transition-state theory on rev-vdW-DF2//r2SCAN+rVV10 predicts that (1-ethyl-1,4-cyclohexadiene)(ethylbenzene)ruthenium adsorbed on a full inhibitor layer of butylphosphonic acid (bound by BuPO3H2 + OH* → PC4H10O3* + H2O; 3.4 per nm²), less one molecule per cell, on amorphous SiO2 with 4.1 OH per nm² (1.45 nm² cell) (remark: not checked against measurements; one patch of a glass that a learned potential made; the slab has a lower form; with estimated vibrations) has an Arrhenius E_des for intact molecular desorption at 250 °C of 0.78 eV, a log10 of the first-order rate constant for molecular desorption in s⁻¹ at 150 °C of 9.8, a log10 of the first-order rate constant for molecular desorption in s⁻¹ at 250 °C of 11.6 and a log10 of the first-order rate constant for molecular desorption in s⁻¹ at 350 °C of 12.8.